Simulation summary

BaSnSb2O8 (P-3m1, #164)
functional: SevenNet-0 (machine-learned potential)
elastic constant C44: 8.01 GPa
Poisson's ratio (Hill average): 0.357
longitudinal speed of sound in a polycrystal: 4.104 km/s
transverse speed of sound in a polycrystal: 1.934 km/s
elastic Debye temperature: 244.0 K

calcium mercury oxide Ca2HgO3 (R-3m, #166)
functional: SevenNet-0 (machine-learned potential)
elastic constant C44: 1.91 GPa
Poisson's ratio (Hill average): 0.414

indium gallium antimonide InGa5Sb6 (P-4m2, #115)
functional: PET-MAD-S 1.6 (machine-learned potential)
elastic constant C44: 34.77 GPa
Poisson's ratio (Hill average): 0.260
Vickers hardness (empirical estimate): 4.043 GPa
longitudinal speed of sound in a polycrystal: 3.866 km/s
transverse speed of sound in a polycrystal: 2.201 km/s
elastic Debye temperature: 234.7 K

LaPtGe3 (I4mm)
functional: PET-OMat-S (machine-learned potential)
elastic constant C44: 33.70 GPa
Poisson's ratio (Hill average): 0.321
longitudinal speed of sound in a polycrystal: 3.974 km/s
transverse speed of sound in a polycrystal: 2.042 km/s
elastic Debye temperature: 248.3 K

intermetallic TaW7 (P4/mmm, #123)
functional: EAM (force field)
elastic constant C44: 150.2 GPa
Poisson's ratio (Hill average): 0.288
longitudinal speed of sound in a polycrystal: 5.068 km/s
transverse speed of sound in a polycrystal: 2.763 km/s
elastic Debye temperature: 363.8 K

Ga2AlNAs2 (I-4m2, #119)
functional: SOGGA11
elastic constant C44: 45.15 GPa
Poisson's ratio (Hill average): 0.317
Vickers hardness (empirical estimate): 6.068 GPa
longitudinal speed of sound in a polycrystal: 5.492 km/s
transverse speed of sound in a polycrystal: 2.841 km/s
elastic Debye temperature: 358.9 K

lithium barium titanium oxide Li2BaTiO4 (I-42m, #121)
functional: MACE-MPA-0 (machine-learned potential)
elastic constant C44: 27.31 GPa
Poisson's ratio (Hill average): 0.302
longitudinal speed of sound in a polycrystal: 5.370 km/s
transverse speed of sound in a polycrystal: 2.859 km/s
elastic Debye temperature: 396.9 K

sodium aluminum hafnium oxide NaAlHfO4 (I-4, #82)
functional: MACE-MPA-0 (machine-learned potential)
elastic constant C44: 26.62 GPa
Poisson's ratio (Hill average): 0.275
longitudinal speed of sound in a polycrystal: 4.204 km/s
transverse speed of sound in a polycrystal: 2.341 km/s
elastic Debye temperature: 303.4 K

Zr4GeC2P (P-6m2)
functional: PET-OMAD-S (machine-learned potential)
elastic constant C44: 120.7 GPa
Poisson's ratio (Hill average): 0.240
longitudinal speed of sound in a polycrystal: 6.553 km/s
transverse speed of sound in a polycrystal: 3.834 km/s
elastic Debye temperature: 505.0 K

ordered In0.6Ga0.4Sb (I-4m2, #119)
functional: PBEsol
elastic constant C44: 29.89 GPa
Poisson's ratio (Hill average): 0.282
Vickers hardness (empirical estimate): 3.509 GPa
longitudinal speed of sound in a polycrystal: 3.683 km/s
transverse speed of sound in a polycrystal: 2.029 km/s
elastic Debye temperature: 211.7 K

sodium silver zirconium telluride NaAg3ZrTe4 (P-43m, #215)
functional: PBEsol
elastic constant C44: 3.15 GPa
Poisson's ratio (Hill average): 0.419
longitudinal speed of sound in a polycrystal: 2.681 km/s
transverse speed of sound in a polycrystal: 1.000 km/s
elastic Debye temperature: 107.2 K

Mn4Al3Si (P4/mmm)
functional: PET-OMat-S (machine-learned potential)
elastic constant C44: 107.2 GPa
Poisson's ratio (Hill average): 0.334
longitudinal speed of sound in a polycrystal: 6.452 km/s
transverse speed of sound in a polycrystal: 3.223 km/s
elastic Debye temperature: 466.3 K

PbSiS4 (I-4, #82)
functional: PET-OMAD-S (machine-learned potential)
elastic constant C44: 14.26 GPa
Poisson's ratio (Hill average): 0.222
longitudinal speed of sound in a polycrystal: 2.722 km/s
transverse speed of sound in a polycrystal: 1.627 km/s
elastic Debye temperature: 180.4 K

CdGa2SiO6 (R3, #146)
functional: PBEsol
elastic constant C44: 54.04 GPa
highest zone-centre vibration of the computed cell: 727.3 cm⁻¹
Poisson's ratio (Hill average): 0.337
longitudinal speed of sound in a polycrystal: 6.939 km/s
transverse speed of sound in a polycrystal: 3.441 km/s
elastic Debye temperature: 534.1 K

RbTlO2 (R-3m)
functional: PET-OMAD-S (machine-learned potential)
elastic constant C44: 29.35 GPa
Poisson's ratio (Hill average): 0.335
longitudinal speed of sound in a polycrystal: 3.820 km/s
transverse speed of sound in a polycrystal: 1.901 km/s
elastic Debye temperature: 248.9 K

Ti3Pt2Ga (P4/mmm)
functional: PET-OMat-S (machine-learned potential)
elastic constant C44: 100.5 GPa
Poisson's ratio (Hill average): 0.290
longitudinal speed of sound in a polycrystal: 4.914 km/s
transverse speed of sound in a polycrystal: 2.671 km/s
elastic Debye temperature: 355.1 K

HfZrC (P3m1)
functional: PET-OMAD-S (machine-learned potential)
elastic constant C44: 20.13 GPa
Poisson's ratio (Hill average): 0.323
longitudinal speed of sound in a polycrystal: 4.452 km/s
transverse speed of sound in a polycrystal: 2.275 km/s
elastic Debye temperature: 297.8 K

ZrNi3Si2 (P6/mmm)
functional: r2SCAN
remark: doubtful
elastic constant C44: 110.3 GPa
Poisson's ratio (Hill average): 0.247
longitudinal speed of sound in a polycrystal: 7.157 km/s
transverse speed of sound in a polycrystal: 4.149 km/s
elastic Debye temperature: 584.6 K

potassium lithium zinc oxide KLiZnO2 (P3m1, #156)
functional: PET-OMAD-S (machine-learned potential)
elastic constant C44: 42.00 GPa
Poisson's ratio (Hill average): 0.248
longitudinal speed of sound in a polycrystal: 5.843 km/s
transverse speed of sound in a polycrystal: 3.384 km/s
elastic Debye temperature: 482.4 K

magnesium lanthanum hafnium oxide MgLa2HfO6 (R-3, #148)
functional: PET-OMAD-S+D3(BJ) (machine-learned potential)
elastic constant C44: 69.11 GPa
Poisson's ratio (Hill average): 0.280
longitudinal speed of sound in a polycrystal: 5.644 km/s
transverse speed of sound in a polycrystal: 3.118 km/s
elastic Debye temperature: 441.7 K

Pd2InAl (Fm-3m)
functional: PBEsol
elastic constant C44: 45.36 GPa
Drude plasma energy (mean over directions): 8.046 eV
resistivity times mean free path, ρλ (mean over directions): 8.459 10⁻¹⁶ Ω m²
Poisson's ratio (Hill average): 0.407
longitudinal speed of sound in a polycrystal: 4.557 km/s
transverse speed of sound in a polycrystal: 1.806 km/s

Be3Zn3Se5Te (P3m1, #156)
functional: PET-OMAD-S (machine-learned potential)
elastic constant C44: 29.28 GPa
Poisson's ratio (Hill average): 0.284
longitudinal speed of sound in a polycrystal: 4.657 km/s
transverse speed of sound in a polycrystal: 2.559 km/s
elastic Debye temperature: 310.4 K

LaScO2 (R-3m)
functional: SevenNet-l3i5 (machine-learned potential)
elastic constant C44: 27.24 GPa
Poisson's ratio (Hill average): 0.357
longitudinal speed of sound in a polycrystal: 5.904 km/s
transverse speed of sound in a polycrystal: 2.783 km/s
elastic Debye temperature: 344.7 K

intermetallic CaZr2Pt2 (I4/mmm, #139)
functional: PET-OMAD-S (machine-learned potential)
elastic constant C44: 22.36 GPa
Poisson's ratio (Hill average): 0.367
longitudinal speed of sound in a polycrystal: 4.142 km/s
transverse speed of sound in a polycrystal: 1.901 km/s
elastic Debye temperature: 225.5 K